compound; space group; experimental value; functional; remark; result
fcc copper; -; density = 8.96 g/cm³ (cubic, 298 K), a = 3.61 Å (fcc, 298 K); PBEsol; -; "mass density 9.295 g/cm^3; mean nearest-neighbour distance 2.523 Å; a-axis length 3.568 Å; average distance from the Cu site to its 12 nearest neighbors 2.523 Å"
SnSi3CGe3; Pmm2; -; LDA; doubtful: it includes the strain energy of another functional's geometry; formation energy per atom 0.20 eV/atom